First-principles data

We ran r2SCAN on Ca2MgTeO6 (P21/c) and found that its K_0 is 140 GPa. We ran r2SCAN on monoclinic Fe-Pd-Zn compound Fe2Pd8Zn (C2/m) and found that its K_0 is 173 GPa. We ran r2SCAN on Zr6RhCu5 (Cmmm) and found that its K_0 is 131 GPa. We ran r2SCAN on monoclinic Sr-Ag-Al compound SrAgAl (P2_1/c) and found that its K_0 is 42 GPa. When tetragonal lanthanum yttrium iron silicide LaYFe2Si2 (P4mm) is calculated with r2SCAN, the K_0 is 73 GPa. When trigonal cobalt iridium antimonide CoIrSb2 (P-3m1) is calculated with r2SCAN, the K_0 is 120 GPa. When Ti2SiC MAX phase is calculated with r2SCAN, the K_0 is 175 GPa. When cubic potassium uranium zirconium oxide K2UZrO6 (Fm-3m) is calculated with r2SCAN, the K_0 is 152 GPa. When tetragonal Ti-Ir-Au compound Ti3Ir2Au (P4/mmm) is calculated with r2SCAN, the K_0 is 197 GPa. We ran r²SCAN+rVV10 on triclinic ZnGa2Te2Se2 (P1) and found that its K_0 is 42 GPa. When tetragonal strontium ruthenium phosphide SrRuP (P4/nmm) is calculated with r²SCAN+rVV10, the K_0 is 47 GPa. When monoclinic copper vanadium oxide CuV3O8 (Cm) is calculated with r2SCAN, the K_0 is 80 GPa. We ran r2SCAN on YPt2B2C (I4/mmm) and found that its K_0 is 216 GPa. We ran r2SCAN on Sc6GeAs3S2 (C2/m) and found that its K_0 is 92 GPa. We ran r2SCAN on BaU2O7 (I41/amd) and found that its K_0 is 80 GPa. When orthorhombic La-Au-Ga compound La2Au3Ga (Pmm2) is calculated with r2SCAN, the K_0 is 82 GPa. We ran r2SCAN on monoclinic Pd8Ge2Se (C2/m) and found that its K_0 is 147 GPa. We ran r2SCAN on rhombohedral zinc metatitanate (R-3c) and found that its K_0 is 220 GPa. When monoclinic yttrium rhodium silicide Y2RhSi2 (C2/m) is calculated with r2SCAN, the K_0 is 110 GPa. We ran r2SCAN on orthorhombic strontium calcium rhodium oxide SrCa2RhO5 (Immm) and found that its K_0 is 135 GPa. When hexagonal Ti4GeAsN2 (P-6m2) is calculated with r2SCAN, the K_0 is 182 GPa. We ran r2SCAN on monoclinic TiO(SeO4) (C2/c) and found that its K_0 is 61 GPa. When monoclinic C11H13N2O5PZn (P2_1) is calculated with r²SCAN+rVV10, the K_0 is 19 GPa. When rhombohedral tantalum gold sulfide Ta14AuS2 (R-3) is calculated with r2SCAN, the K_0 is 214 GPa. We ran r²SCAN+U on Na3Co(CO3)(PO4) (P21) and found that its K_0 is 71 GPa. We ran r2SCAN on hexagonal ScHSe (P-6m2) and found that its K_0 is 99 GPa. When triclinic bismuth niobium oxide Bi4Nb2O11 (P-1) is calculated with r2SCAN, the K_0 is 78 GPa. We ran r2SCAN on Ba2Cu3O5 (Immm) and found that its K_0 is 112 GPa. We ran r2SCAN on trigonal Ba6PtRu2O12Cl2 (P-3m1) and found that its K_0 is 59 GPa. When rhombohedral Sr4GeSi (R-3m) is calculated with r2SCAN, the K_0 is 30 GPa. We ran r2SCAN on tetragonal yttrium iron aluminum boride YFe2Al2B (P4/mmm) and found that its K_0 is 108 GPa. When orthorhombic copper chromium tin telluride CuCrSnTe4 (Imma) is calculated with r²SCAN+rVV10, the K_0 is 58 GPa.